DFT results

monoclinic Ga4Al2PAs5 (#8) (under biaxial strain of +3% in the (100) plane, other dimensions fixed) was studied in r2SCAN, where its hole conductivity effective mass (directional harmonic mean) equals 0.166 mₑ. Within AM05, cattierite (CoS2) is found to have a magnetic moment of 0.00 μB per atom. When CoS2 (Pa-3) is measured, the saturation moment per atom is 0.3 μB (pyrite). calcite-type GaBO3 (R-3c) was studied in MACE-MPA-0 (machine-learned potential) (remark: without LO-TO splitting), where its highest optical phonon frequency at Γ equals 1189 cm⁻¹. Within SCAN, NbAs (I41md) (remark: doubtful: it includes the strain energy of another functional's geometry) is found to have a heat of formation of -0.77 eV atom⁻¹. Within PBE, rutile SnO2 (P42/mnm) is found to have an average nearest-neighbor distance ⟨dNN⟩ of 2.093 Å, an a-axis lattice constant of 4.833 Å, a lattice parameter c of 3.247 Å and a ⟨dNN⟩ (Sn site, 6-fold coordination) of 2.094 Å. Experiment gives it a = 4.737, c = 3.185 Å (tetragonal). Within r2SCAN, hexagonal TiNbAlC (#187) (under biaxial strain of +1.6% in the (0001) plane, other dimensions fixed) is found to have a density of states within about 0.2 eV of the Fermi energy of 0.351 states/eV per atom, an E_strain of 9.085 meV per atom and an avg. in-plane stress (+ = tension) of 6.279 GPa. CuIn2 (P-3m1) was studied in PET-MAD-S 1.6 (machine-learned potential) (remark: without LO-TO splitting), where its highest optical phonon frequency at Γ equals 190 cm⁻¹. trigonal GeSSe (#156) (under biaxial strain of -2.4% in the (0001) plane, other dimensions fixed) was studied in PBE+D3, where its softest optical mode frequency at q = 0 (negative if unstable) equals 114.1 cm⁻¹. Within HSE06@PBE, hexagonal La2O3 (#164) (+3% [11-20] uniaxial strain) is found to have a calculated band-gap energy of 5.57 eV. As measured, unstrained La2O3 (P-3m1) has a band gap of 6.0 eV (indirect, approximate). orthorhombic W2IrAg (#25) (at p = 6 GPa) was studied in MACE-MPA-0 (machine-learned potential), where its volume per atom equals 15.3 Å³ per atom. hexagonal BP (#187) was studied in LDA, where its VRH shear modulus G equals 48.68 GPa, its VRH-averaged elastic modulus E equals 120.0 GPa, its elastic stiffness constant C11 equals 427.7 GPa, its elastic stiffness constant C12 equals 128.3 GPa and its elastic stiffness constant C13 equals -0.10 GPa. Measurements on BP (F-43m) find a shear modulus of 136 GPa and a Young's modulus of 324 GPa. monoclinic In2Ga3AlN6 (#8) was studied in SCAN, where its electron effective mass equals 0.15 mₑ.